Computed values

GeSi2O6 (C2, #5), (001) biaxial strain, ε = +1% by PBE (remark: doubtful) => hole eff. mass (directional harmonic avg.) 3.572 m₀
BaSrHf2O6 (Pmm2), +1% biaxial strain in the (100) plane by r2SCAN (remark: doubtful) => hole eff. mass (directional harmonic avg.) 1.321 m₀, total energy per atom referenced to zero strain 3.409 meV/atom, mean in-plane stress σ∥ (positive = tensile) 3.742 GPa